Computed values

| Crystal | Space group | Theory | Remark | DOS within ~0.2 eV of E_F [states/eV per atom] |
|---|---|---|---|---|
| Ti₄NbN₅ | I4/mmm | GGA-PBEsol | doubtful | 0.413 |